According to DFT (PBEsol), 24R-silicon carbide (R3m, No. 160) (-1.5% equibiaxial strain in (0001)) has an electron effective mass of 0.48 electron masses. As measured, unstrained SiC (6H, P63mc) has an electron mass of 0.69 m_e.
According to DFT (PBE), cubic Ga3BAs4 (P-43m, No. 215) has a lattice constant a of 5.531 Å, a density of 5.099 g/cm³ and a mean distance to the nearest neighbour of 2.288 Å.
At the LAK level, rhombohedral Cs2CdSeSO6 (R-3m, No. 166) (R-3m chemical order, 0% hetero-pairs) (remark: doubtful: it includes the strain energy of another functional's geometry) shows a formation energy of -1.64 eV per atom.
According to DFT (PBE), B1 hafnium carbide has a volume of 12.6 Å³ per atom.